Calculated properties

- α-cristobalite SiO2(101) with 4.9 single silanols per nm², band of the Si-O stretch of OH bonded to Si (one mode per cell) at the reacting site after the step O-H* + Ir(EtCp)(cod) → O-Ir(cod)* + EtCpH (cod = 1,5-cyclooctadiene), 1.6 nm² cell: r²SCAN+rVV10 (remark: the product may have lower forms) mean bond length ⟨r⟩ of the stretching bonds 1.627 Å, longitudinal interatomic force constant (Cartesian IFC) of the bond 26.4 eV/Å²